Compound & System & Theory & Remark & Transition level above valence band (0/-2) [eV] \\
\hline
low-density a-InGaZnO$_{4}$ (4.75 g/cm³) with interstitial O & at a site where it rests at charge 0 as a peroxide ion, with O bonded to Ga at 1.90 Å, In at 2.28 Å, and O bonded to Zn at 2.15 Å, In at 2.25 Å, In at 2.26 Å & HSE06 (relaxed in HSE06) & a learned potential made the glass; not checked against measurements, and a related check on crystals missed; one site in one model; includes a lasting rearrangement of the glass & 1.29 \\